Calculated properties

compound  case  method  remark  result
amorphous Ga-Zn oxide (Ga:Zn = 5:1)  O atom (bonded to 2 Ga and 1 Zn; 3.43 Å from the defect) at interstitial H (charge -1; as a hydroxyl; nearest metals Ga at 2.6 Å, Zn at 2.7 Å, Ga at 3.1 Å, Ga at 3.2 Å and Ga at 3.3 Å)  r2SCAN  such values missed their lab check; a learned potential made the glass; metals trap two of the electrons, and in HSE06 such forms are almost never as stable as charge +1; includes a lasting rearrangement of the glass  electric quadrupole coupling constant C_Q of the O-17 nucleus 3.77 MHz; asymmetry parameter of the nuclear quadrupole interaction 0.61
(100) surface of LiF  reaction Li(CO)* + F* → Li vacancy + LiF(CO)(g) at a top Li atom (originally bonded to 5 F), lateral cell area of 1.18 nm²  RPBE//r2SCAN+rVV10  not checked against measurements  etch product desorption energy 2.88 eV